First-principles data

formula  symmetry  system  functional  remark  result
EuGa4  I4/mmm  (100) surface, 8.6 Å film  SevenNet-0 (machine-learned potential)  -  surface energy σ 0.52 J/m²
ordered LiNbSe1.5S0.5  #156  Ti-on-Nb substitution (next to 3 S and 3 Se), sublattice concentration 1/8  rev-vdW-DF2  doubtful: it includes the strain energy of another functional's geometry  ΔE_sub -0.43 eV
Cd3Mg2ZnSe5Te  #8  -  PET-MAD-S 1.6+D3(BJ) (machine-learned potential)  -  ΔE_f -0.93 eV/atom
ordered NiBr1.25Cl0.75  #1  -  r2SCAN+rVV10  -  ΔE_f -0.63 eV/atom
InGa5N5Sb  #156  neutral F interstitial, 36-atom supercell  SOGGA  -  DOS within ~0.4 eV of E_F 0.098 states/eV per atom
MoFePtNi  -  (100) film, about 7 Å thick  PBEsol  -  work function φ 4.80 eV
Ni3Sb (nickel antimonide)  #221  (111) surface, t_film = 4.2 Å  HSE06  doubtful: it includes the strain energy of another functional's geometry  surface energy σ 1.28 J/m²
NaLi2BiBr6 (sodium lithium bismuth bromide)  #146  neutral Na vacancy defect, 40-atom supercell  r2SCAN  -  mean outward relaxation of the nearest neighbours around the defect -0.047 Å; maximum displacement of a host atom from its unrelaxed position 0.216 Å